Calculated properties

TiF4 + Al(CH3)3 → Ti(CH3)F3 + Al(CH3)2F (gas-phase ligand exchange) by PW6B95-D3(BJ)//ωB97X-D3(BJ) (remark: not checked against measurements) -> H(products) − H(reactants) at 298 K -16.8 kJ mol⁻¹